First-principles data

compound	space group	theory	remark	result
tetragonal F5 K1 O1 Rb2 Zr1	I4mm	DFT-r2SCAN	-	energy separation between the two highest valence bands 0.00 eV
tetragonal Ga2 Mg1 Mn1	P4/mmm	DFT-r2SCAN	metallic, and in good metals electrons carry most of the heat	Pugh's ductility index (B/G) 1.88; longitudinal sound velocity 4.68 km/s; shear wave velocity 2.61 km/s; vm 2.91 km/s; Debye temperature (ΘD) 342 K; κL,min 0.86 W/m-K
monoclinic Mo7 V5	C2/m	DFT-r2SCAN	-	R at λ = 450 nm 57 %; R at λ = 550 nm 59 %; R at λ = 633 nm 60 %; R at λ = 650 nm 61 %
tetragonal Ag12 Au3 Pd1	P4/mmm	DFT-r2SCAN	-	real dielectric function ε1(633 nm) -14; absorptive part ε2 of the complex permittivity for 633 nm light 3.9
orthorhombic Ga2 Si3 Sr3	Cmcm	DFT-r2SCAN	-	electric field gradient Vzz at Ga -3.15 ×10²¹ V/m²; Ga quadrupolar asymmetry parameter ηQ 0.30; magnitude of CQ(Ga) 13.0 MHz; position of the highest-frequency peak in the gallium NQR spectrum 6.61 MHz
tetragonal La2 N2 Pd1	I4/mmm	DFT-r2SCAN	-	Pugh's ductility index (B/G) 2.21; longitudinal sound velocity 4.93 km/s; shear wave velocity 2.62 km/s; vm 2.93 km/s; Debye temperature (ΘD) 333 K; κL,min 0.83 W/m-K
cubic ordered In1.5Ga0.5F3	Fm-3m	DFT-r2SCAN	-	⟨V_Bader⟩(In) 27.2 Å³; ⟨V_Bader⟩(Ga) 6.4 Å³; ⟨V_Bader⟩(F) 14.7 Å³
monoclinic Bi1 Pd1 Sc1 Se3	P2_1/m	r2SCAN+rVV10	-	formation energy from the elements -1.0 eV per atom